Simulation summary

the reaction Ru(hfac)2(CO)2* → Ru(hfac)2(CO)* + CO* on Ru(0001) precovered with 3.8 NH per nm², 1.59 nm² cell, hfac: hexafluoroacetylacetonate / harmonic transition-state theory on r²SCAN+rVV10//rev-vdW-DF2 (remark: the same calculation in rev-vdW-DF2 missed its lab check on clean surfaces' barriers; any barrier to entering the layer is left out; may be too fast, as any rise to the separated fragments isn't counted) / base-10 logarithm of the reaction probability per incident gas molecule at 300 °C, if not blocked by the layer 0.0